Computed values

RPBE gives Bi_Zr (site 1 of 2) in HfZr3O8 (I-42m, No. 121) (16.7% Bi) a net spin moment of the cell of 1 μB and a largest spin moment on one atom of 0.134 μB.
GGA-PBEsol predicts that a (110) film of NaBi (about 14 Å thick ({100} on the underlying cubic axes), with K for the outermost Na) has a mean distance to the nearest neighbour of 3.263 Å, a height between the outermost atoms of 13.45 Å and a distance from a replaced site to the nearest atom of the rest of the film of 3.539 Å.